r2SCAN+rVV10 predicts that Cd2SbI (R-3m, No. 166) has a magnetic moment of 0.0 μB per atom.

r2SCAN+rVV10 gives RbLiPb2Te3 (R3m, No. 160) a magnetic moment of 0.0 μB per atom.

PBEsol gives Sc6IrTe2 (P-62m) a magnetic moment of 0.0 μB per atom.

PBE predicts that Ni2PtSi (I4/mcm) has a magnetic moment of 0.0 μB per atom.